r²SCAN gives monoclinic Pt2LaSb2 in P21/m a states at the Fermi level of 0.35 per eV per atom. r²SCAN gives Mg3(PO4)2 in P-1 an electrons per atom (filled shells, P 3p) of 1.0, a band centre from the valence band top (filled shells, P 3p) of -4.94 eV, an electrons per atom (filled shells, O 2p) of 5.2 and a band centre from the valence band top (filled shells, O 2p) of -2.65 eV.